{"formula": "AgAu3TeSe", "sg": "Cm", "xc": "r²SCAN+D3(BJ)", "mean interatomic distance between silver and its 6 nearest neighbouring atoms [Å]": 2.823, "mean interatomic distance between gold and its 6 nearest neighbouring atoms [Å]": 2.776}